The etch step (*O)3SiF + PF5(g) → (*O)2SiF2 + *OPF4 (PF5 breaking the Si-O back bond) on a-SiO2 surface with OH coverage of 4.1 nm⁻² (at the silicon atom that originally has one 1.56 Å Si-F bond and 1.61, 1.62 and 1.63 Å Si-O bonds, losing the 1.61 Å bond, 1.45 nm² per cell) was studied in r2SCAN+rVV10 (remark: one patch of a glass that a learned potential made; one site of one small amorphous model; the surface is metastable, as it has a lower form; charges from the smooth valence density), where its Bader charge of the reacting Si atom at the transition state equals 3.27 e, its Bader charge of the reacting O atom at the transition state equals -1.58 e, its Bader charge of the reacting P atom at the transition state equals 3.84 e and its Bader charge of the reacting F atom at the transition state equals -0.81 e.

Within r2SCAN+rVV10, the etch step (*C)3Si(OH) + HCl(g) → (*C)3SiCl + H2O(g) (HCl replacing OH) on OH-covered 4H-SiC(0001) (one OH on each outermost Si) (in-plane cell area of 0.98 nm²) (remark: on the hexagonally stacked one of this polytype's two terraces; the saddle may be that of another motion; charges from the smooth valence density) is found to have a Bader charge of the reacting Si atom at the transition state of 2.65 e, a Bader charge of the reacting O atom at the transition state of -1.33 e, a Bader charge of the reacting Cl atom at the transition state of -0.72 e and a Bader charge of the reacting H atom at the transition state of 0.66 e.

The reaction O-[C3H9Si]* + MoO2Cl2 → O-MoOCl2(O[C3H9Si])* at a full inhibitor layer of (dimethylamino)trimethylsilane (bound by SiMe3(NMe2) + H* → SiC3H9* + C2H7N; 3.9 per nm²) on a-Ta2O5 with a surface OH coverage of 4.7 per nm² (supercell area of 1.27 nm²) was studied in r2SCAN+rVV10 (remark: one patch of a glass that a learned potential made; the slab has a lower form), where its Bader charge of the reacting Si atom at the transition state equals 2.98 e and its Bader charge of the reacting Mo atom at the transition state equals 2.56 e.

Within r2SCAN+rVV10, the etch step (*N)2(*NH)Si(OH) + HF(g) + NH3(g) → (*N)(*NH)SiF(OH) + *NH + NH3(g) (HF breaking the Si-N back bond (to *N), with NH3 as the proton's relay) on β-Si3N4(0001) with 6.0 OH and 6.0 NH per nm² (1.50 nm² cell) (remark: the saddle covers only a later part of the step; the surface is metastable, as it has a lower form; charges from the smooth valence density) is found to have a Bader charge of the reacting Si atom at the transition state of 3.11 e and a Bader charge of the reacting F atom at the transition state of -0.84 e.

Within r2SCAN+rVV10, the reaction O-H* + SiH3(nBu) → O-SiH2(nBu)* + H2 (SiH3(nBu) = butylsilane) on a-Al2O3 with a surface OH coverage of 7.2 per nm² (supercell area of 1.11 nm²) (remark: one patch of a glass that a learned potential made; the slab has a lower form) is found to have a Bader charge of the reacting Si atom at the transition state of 2.96 e.

Within r2SCAN+rVV10, the reaction C3H9Si* + H2O → C3H10Si + OH* at a full inhibitor layer of chlorotrimethylsilane (bound by SiMe3Cl → SiC3H9* + Cl*; 2.0 per nm²) on bare W(110) (1.48 nm² cell) is found to have a Bader charge of the reacting Si atom at the transition state of 1.88 e, a Bader charge of the reacting O atom at the transition state of -1.14 e and a Bader charge of the reacting H atom at the transition state of 0.11 e.